Computed values

Formula, Space group, System, Theory, Remark, Result
cesium monoxide (Cs2O), R-3m, "neutral missing Cs atom (v_Cs), simulation box of 36 atoms", PBE+D3, -, total magnetic moment per cell 0.999 μ_B; maximum spin magnetic moment on a single atom 0.159 μ_B
NbMoN2, P-6m2, "W substituting for Mo (W_Mo), sublattice concentration 1/9", r²SCAN+rVV10, -, N(E) within ~0.4 eV of E_F 0.549 states/eV per atom
Ni12Ge2AlSi, I4/mmm, -, MACE-MPA-0 (machine-learned potential), -, cell volume per atom 11.2 Å³/atom
Ge3H, -, "nanosheet, F-terminated in place of the outermost H", DFT (PBEsol), -, electron affinity χ 6.87 eV
Ga3Te4, Fd-3m, -, DFT (r2SCAN), -, unit cell dimension a 11.73 angstrom
CuSn3O4, P4mm, "Sb substituting for Sn (Sb_Sn) (site 3 of 3), sublattice concentration 1/12", DFT (LDA), doubtful: it includes the strain energy of another functional's geometry, substitution energy E_sub 0.27 eV
ZnSiCS, -, "(11-20) slab, ca. 8 Å thick, in the ordered crystal's own setting, outermost S sites occupied by Te", DFT (PBEsol), -, electron affinity χ 3.91 eV
NaPd3, I4/mmm, "In substituting for Pd (In_Pd) (site 1 of 2), sublattice concentration 1/24", DFT (PBEsol), -, substitution energy E_sub -1.65 eV
MoFe2B4, Immm, "(001) surface plane, slab thickness = 6.3 Å", DFT (PBEsol), -, avg. NN distance r_NN 1.942 angstrom; slab thickness between the outermost nuclei 4.561 angstrom; minimum interatomic distance 1.796 angstrom
Si2GeC, P-4m2, -, DFT (LDA), -, N(E) within ~0.4 eV of E_F 0.163 states/eV per atom
SiGe, Cm, "(010) surface plane, H-capped slab of thickness 5.9 Å", DFT (PBEsol), -, electron affinity χ 3.36 eV
YPtGa3, I-4m2, "(100) surface plane, slab thickness = 6.1 Å", MACE-MPA-0 (machine-learned potential), -, γ_surf 1.09 J/m²